Simulation summary

NH₃ adsorbate on non-crystalline SiO₂ with an areal density of 4.1 Si-CH₃ groups per nm² (molecularly adsorbed at 0.69 per nm²) was studied in RPA+rSE@PBEsol//r2SCAN+rVV10 (remark: not checked against measurements; one small patch, and a learned potential made the glass), where its adsorption energy (negative if bound) equals -0.35 eV.
a free-standing (010) film of 8 cation layers cut from antipolar orthorhombic (Pbca) HfO2 (indexed on a 10.0 × 5.2 × 5.0 Å cell, bare) was studied in r2SCAN+rVV10 (remark: not checked against measurements), where its d_1,2 (cation layers numbered from the surface, mean of both surfaces) equals 2.499 Å, its d_2,3 (cation layers numbered from the surface, mean of both surfaces) equals 2.622 Å, its d_3,4 (cation layers numbered from the surface, mean of both surfaces) equals 2.612 Å and its d_4,5 (cation layers numbered from the surface, mean of both surfaces) equals 2.608 Å.
Rh(CH₃CH(CH₂)CH₃)(PF₃)₂* → Rh(PF₃)₂* + CH₃CH(CH₂)CH₃* on the Al/Rh-terminated RhAl(110) surface was studied in harmonic transition-state theory on optB88-vdW//rev-vdW-DF2 (remark: the same calculation in rev-vdW-DF2 missed its lab check on barriers), where its log10(kf/s⁻¹) at 200 °C equals 7.6, its log10(kf/s⁻¹) at 300 °C equals 8.5, its log10(kf/s⁻¹) at 400 °C equals 9.2 and its base-10 logarithm of the per-site reverse rate constant in s⁻¹ at 300 °C and unit coverages equals 4.3.
SiBr3 adsorbed on Si-terminated C54-TiSi2(111) was studied in rev-vdW-DF2, where its smallest bond length between Si of the adsorbate and Ti of the surface equals 2.59 Å, its shortest adsorbate-surface Si-Si bond length equals 2.87 Å and its length of the longest Br-Si bond within the adsorbed species equals 2.34 Å.
interstitial O in amorphous In-Ga-Zn oxide (In:Ga:Zn = 3:2:1) (at a site where it rests at charge 0 as a peroxide ion, with O bonded to In at 2.11 Å, In at 2.34 Å, In at 2.56 Å, and O bonded to In at 2.17 Å, In at 2.26 Å, In at 2.31 Å) was studied in HSE (remark: a learned potential made the glass; not checked against measurements, and a related check on crystals missed; a single hole may be bound too weakly; one site in one model; includes a lasting rearrangement of the glass), where its effective electron–electron correlation energy U equals -0.69 eV.
Within PBEsol (partly with r2SCAN force constants) + T-matrix and Boltzmann transport, Si_Sb in zinc-blende gallium(III) antimonide [F-43m, No. 216] (1E20 defects/cc, defect charge -1, free-carrier scattering off) (remark: the same calculation in r2SCAN missed its lab check on dopants that give free carriers; the defect's scattering is probably a little low; the host's gap nearly or wholly closes in this functional) is found to have an average phonon-defect scattering rate at 0.5 THz of 0.043 ns⁻¹, an average phonon-defect scattering rate at 1 THz of 0.96 ns⁻¹, an average phonon-defect scattering rate at 1.5 THz of 11 ns⁻¹, an average phonon-defect scattering rate at 2 THz of 37 ns⁻¹ and an average phonon-defect scattering rate at 3 THz of 17 ns⁻¹.
Within ωB97M-V//ωB97X-D3(BJ), e + InCl₂(OSiH₃) → SiH₃O + InCl₂+ + 2e (dissociative ionization, gas phase) (remark: not checked against measurements) is found to have a thermochemical threshold at 0 K of 11.74 eV.
The reaction GeCl4(g) + H* → GeCl3* + HCl(g) (exchange with a surface group; the two bonds swap partners) at a surface Si atom on H-covered Si(110) (1.25 nm² cell) was studied in rev-vdW-DF2//r2SCAN+rVV10 (remark: not checked against measurements), where its forward barrier from the adsorbed state equals 2.14 eV, its energy of the transition state with respect to the infinitely separated reactants equals 1.80 eV, its reverse barrier from the adsorbed products equals 2.12 eV and its overall energy barrier including desorption (largest rise from any state to a subsequent one) equals 2.14 eV.
Ni substituting for Rh at the (111) coherent twin boundary in elemental rhodium [Fm-3m, No. 225] was studied in r²SCAN (remark: not checked against measurements), where its segregation energy at the site closest to the fault plane (negative = bound) equals -0.031 eV and its minimum segregation energy among sites near the fault, negative if attractive equals -0.036 eV.
Within DD-RSH-CAM, Bᵢ in rhombohedral barium metatitanate [R3m, No. 160] (remark: this charge state isn't settled) is found to have a shortest B–O separation, defect charge +3 of 1.34 Å, a shortest B–O separation, defect charge +2 of 1.35 Å and a shortest B–O separation, defect charge -1 of 1.24 Å.
interstitial H in amorphous In-Ga-Zn-O with an In:Ga:Zn atomic ratio of 2:1:1 (averaged over sites) was studied in r²SCAN (remark: a learned potential made the glass; not checked against measurements; the RPA puts such levels lower in energy; some of its traps are shallow in r2SCAN, and may ionise in a larger cell), where its E_CBM - E(+1/-1) equals -0.94 eV and its trap depth below EC of the (+1/-1) level, after any downhill migration hop in each charge state equals -0.95 eV.
a single Ru adatom on Ga-substituted W(110) (Ga in 1/4 of the top layer) was studied in transition-state theory on RPBE with r2SCAN+rVV10's prefactor (remark: not checked against measurements; the added element's arrangement is assumed; the prefactor is assumed, and may be tenfold off), where its exchange rate per path with a surface atom at 25 °C equals 0.00092 s⁻¹, its exchange rate per path with a surface atom at 100 °C equals 1.1 s⁻¹, its exchange rate per path with a surface atom at 250 °C equals 3300 s⁻¹ and its exchange rate per path with a surface atom at 400 °C equals 280000 s⁻¹.
Within LAK on r2SCAN geometries, an O atom (bonded to 3 Ga; 2.43 Å from the defect) at an O vacancy holding one H (charge +1; as H on metal; the missing O was bonded to 4 Ga; nearest metals Ga at 1.8 Å, Ga at 2.1 Å, Ga at 2.2 Å, Ga at 2.3 Å and Ga at 3.4 Å) in amorphous Ga₂O₃ (a-Ga₂O₃) (remark: such values missed their lab check; a learned potential made the glass; the sign means little, as η is near 1) is found to have a ¹⁷O QCC (C_Q) of -4.61 MHz.
The reaction HfCp(NMe2)3 → Hf(C5H5)(NMe2)2* + NMe2* (HfCp(NMe2)3 = (cyclopentadienyl)tris(dimethylamido)hafnium) at a full inhibitor layer of butanethiol (bound by BuSH → C4H9S* + ½ H2; 6.1 per nm²) on bare Cu(111) (1.48 nm² cell) was studied in optB88-vdW//r2SCAN+rVV10 (remark: not checked against measurements; a surface atom is drawn up, over an unknown barrier; from a constrained structure, not a true saddle; includes a rearrangement of the surface; the inhibitors move aside, over an unknown barrier), where its apparent activation energy relative to the separated reactants equals 1.70 eV, its activation energy Ea referenced to the adsorbed state equals 2.42 eV and its shift of the transition-state energy by the inhibitor, inhibited less uninhibited surface, each at its best site equals 2.10 eV.
Within r2SCAN on r2SCAN+rVV10 geometries, the reaction B-O + NH3 → B-NH2 + H-O of one molecule with one B-O bond in borophosphosilicate glass with a 3:2:14 molar ratio of boron to phosphorus to silicon (model composition Si₂₈B₆P₄O₇₅) (at a single typical bond 1.35 Å long, where the attacked boron has 3 B–O bonds and the leaving oxygen has 1 O–B and 1 O–Si bonds 149° apart) (remark: barely checked against measurements; the glass is a bond-switching model; probably about 0.2 eV too low, to judge by coupled cluster on molecules) is found to have a transition-state energy relative to the gas-phase molecule and pristine glass of 1.23 eV.
the loss of one H atom from a ligand of adsorbed Ru(acac)2 yielding Ru(CH₃C(O)CHC(CH₂)O)(acac)* and H* on Ru(0001) (acac: acetylacetonate) was studied in optB88-vdW//rev-vdW-DF2 (remark: this method puts whole depositions too far uphill), where its reaction energy E_rxn, non-interacting separate adsorbates equals -0.61 eV.
a single Cl-for-Ni substitution 3.3 Å under the mixed Ni–Si termination of NiSi(010) (b < a < c setting) was studied in r2SCAN+rVV10 on rescaled rev-vdW-DF2 geometries (remark: the same calculation in rev-vdW-DF2 missed its lab check on pure metals; metastable, as a structure with a displaced host atom lies lower), where its substitution energy with Cl referenced to HCl(g) − ½ H₂(g) and Ni to ferromagnetic bulk Ni equals 5.26 eV and its segregation energy E_seg with respect to the same type of site at a depth of 5.0 Å (negative if this site is favoured) equals -0.33 eV.
Within RPBE ΔSCF on r2SCAN+rVV10 geometries, a Si atom (bonded to N and 3 C) of intact adsorbed SiMe3(NMe2) on clean Ir(111) (θ = 0.98 nm⁻²) (remark: its lab check passed, but had no case like this) is found to have a Si 2p3/2 core-level binding energy (CLBE, Fermi-level reference, aligned to one measured peak) of 100.79 eV.
Within HSE06 on r2SCAN+rVV10 geometries, planar-constrained hexagonal h-ZnO with 33.3% of the cations replaced by Mg (wz (0001) in-plane lattice, ε∥ = -3%, 1 SQS, Zn₃₂Mg₁₆O₄₈) (remark: not checked against measurements) is found to have a highest occupied level with respect to that of the wurtzite film, using the anions for alignment of -0.02 eV and an anion-aligned CBM shift from the wurtzite film of -0.24 eV.
Within ωB97M-V//ωB97X-D3(BJ), gaseous Hf(NEt2)2 (name: bis(diethylamido)hafnium) (remark: more diffuse functions might bind the anion more) is found to have a Hf 5d character of the excess-electron orbital in the relaxed anion of 92 %, a contribution from outside the free atoms' occupied shells to the extra electron's orbital in the optimised anion of 6 % and an RMS orbital radius of the additional electron in the relaxed negative ion of 1.8 Å.
The reaction butanal → C4H8O* (in which its C bonds to the surface's O) on hydroxylated monoclinic ZrO2(-111), with 4.5 bridging OH per nm² (1.33 nm² cell, gas at 10 Pa) was studied in transition-state theory on ωB97M-V//r2SCAN+rVV10 (remark: r2SCAN+rVV10 missed its lab check on sticking probabilities; a higher saddle may lie on the way; includes a rearrangement of the surface; no saddle was found; the product can fall back, so it assumes a further step that takes 1 s), where its base-10 logarithm of the per-site net rate in s⁻¹ at 150 °C, assuming no competing reactions equals 1.2, its base-10 logarithm of the per-site net rate in s⁻¹ at 250 °C, assuming no competing reactions equals -1.9, its base-10 logarithm of the per-site net rate in s⁻¹ at 350 °C, assuming no competing reactions equals -3.9 and its base-10 logarithm of the per-site net rate in s⁻¹ at 450 °C, assuming no competing reactions equals -5.4.
CO₂* dissociation to CO* and O* on the Mo/N termination of β-Mo₂N(001) was studied in harmonic transition-state theory on RPBE//rev-vdW-DF2 (remark: the barrier may be too low, as DFT didn't follow the whole path), where its log10(kf/s⁻¹) at 200 °C equals 6.5, its log10(kf/s⁻¹) at 300 °C equals 7.7, its log10(kf/s⁻¹) at 400 °C equals 8.5, its base-10 logarithm of the per-site reverse rate constant in s⁻¹ at 300 °C and unit coverages equals 5.0 and its log10 of the reaction probability per gas-surface collision at 300 °C equals -0.7.
Within HSE, δ-Al₃Ni₂ [P-3m1, No. 164] (r²SCAN geometry) is found to have a specific Sharvin conductance, (0001) plane of 0.447 ×10¹⁵ S/m², a specific Sharvin conductance, (10-10) plane of 0.594 ×10¹⁵ S/m², a specific Sharvin conductance, (11-20) plane of 0.585 ×10¹⁵ S/m² and a specific Sharvin conductance, (10-11) plane of 0.566 ×10¹⁵ S/m².
a bilayer of MoSSe (S-Mo-Se from the bottom) midway between AbA BaB and AbA CbC stacking (sites lettered from the bottom, anions in capitals) was studied in DFT-LDA (remark: not checked against measurements), where its relative energy with respect to AbA BaB stacking equals 29.67 meV per unit cell, its van der Waals gap (distance between facing atomic planes) equals 3.149 Å and its potential step (top vacuum minus bottom vacuum) equals 1319.2 mV.